Simulation summary

* LuN2Zr2 [Immm]: r2SCAN net magnetic moment μ 0.00 μ_B/atom
* CuSb3Zr2 [P-4m2], compare: mixture: RPBE against the same mixture RPBE formation energy with respect to the mixture of competing phases 48 meV per atom
* Be11CP6 [R3]: r2SCAN+rVV10 enthalpy of formation -0.25 eV per atom
* BiBr2EuO2 [P4mm]: r2SCAN+rVV10 (remark: the magnetic order is undecided) net magnetic moment μ 1.00 μ_B/atom
* Mg4N2S [P2/m]: HSE06 calculated min. direct gap 0.26 eV
* AsKSSe [Cc]: rev-vdW-DF2 net magnetic moment μ 0.00 μ_B/atom
* BNi3Si5 [P3m1]: PBE mean atomic volume 12.4 Å3/atom
* MnO4Tc [I4_1md]: r2SCAN net magnetic moment μ 0.00 μ_B/atom
* F2HgO2Pb [Fdd2]: r2SCAN mean atomic volume 14.3 Å3/atom
* MnO2 [Pnnm], transition: Néel: r2SCAN+U fit to orders, mean field mean-field Néel temperature T_N from energy mapping 179 K
* CrGe3Te2 [R-3m]: r2SCAN+rVV10 density 5.80 g cm⁻³, E_coh per atom 3.66 eV per atom, Fermi-level density of states 0.134 per eV per atom
* LiO4Tc [P2/c]: r2SCAN mean atomic volume 11.0 Å3/atom
* BrHgI [P2_1]: r2SCAN+rVV10 mean atomic volume 38.0 Å3/atom
* CoNaO2 [Fd-3m]: r2SCAN mean atomic volume 9.1 Å3/atom
* CoF4Mn [I4_1md]: r2SCAN+U max. AM spin splitting 0.16 eV, average altermagnetic spin splitting 0.040 eV, energy by which the lowest altermagnetic ordering is favored over its best non-AM competitor 8.5 meV per magnetic atom
* AgCl6K2Pd [P4/mnc]: HSEsol mean atomic volume 24.4 Å3/atom
* RbNa2ScF6 [P21]: HSE06 calculated min. direct gap 9.03 eV
* As2HgRb4 [R-3m]: r2SCAN+rVV10 mean atomic volume 41.5 Å3/atom
* BaCrSe3 [P6_3/mmc]: r2SCAN+rVV10 mean atomic volume 24.7 Å3/atom
* F6Ni2Zn [P4_2/mnm]: r2SCAN, fully quasi-harmonic orientationally averaged coefficient of linear thermal expansion α_L at 300 K from fully quasiharmonic r²SCAN calculations 7.8 ppm/°C
* Cs2SiZn [Cmcm]: r2SCAN net magnetic moment μ 0.00 μ_B/atom
* Li2PtO6H6 [P-31m]: r2SCAN+rVV10 enthalpy of formation -1.15 eV per atom
* Rb2SbCl6 [P4/mmm]: HSEsol calculated energy gap 0.69 eV
* Ge3Mn2Sc3 [Cmcm]: PBE maximum local magnetic moment 2.60 Bohr magnetons, magnetization 0.00 T, abs(P(E_F)) 0.0 %, min(E_non-FM) − E_FM -54 meV per magnetic atom
* Be3FeTc2 [P6_3/mmc]: r2SCAN G 136 GPa, Young's modulus 337 GPa
* MnScSi [P-62m]: PBE density 4.53 g cm⁻³, decomposition energy (negative if stable) 9 meV per atom, E_coh per atom 4.81 eV per atom, Fermi-level density of states 0.53 per eV per atom; vs experiment: density 4.44 g/cm³ (Fe2P type, X-ray density, X-ray diffraction)
* LaMoN3 [R3c]: DD-r2SCANH with spin-orbit coupling minimum direct energy gap less the fundamental gap with the dielectric-dependent hybrid DD-r²SCANH 0.34 eV
* CsBaScTe3 [Cmcm]: PBE net magnetic moment μ 0.00 μ_B/atom
* Fe4Li2S7 [P1]: r2SCAN mean atomic volume 20.5 Å3/atom
* AgBr6MnTi [P312]: r2SCAN+U+rVV10 mean atomic volume 26.8 Å3/atom
* ClIPd [Pc]: r2SCAN+rVV10 density 5.55 g cm⁻³, decomposition energy (negative if stable) 30 meV per atom, E_coh per atom 2.87 eV per atom
* Li5Mn4Sb4 [P4mm]: r2SCAN net magnetic moment μ 0.00 μ_B/atom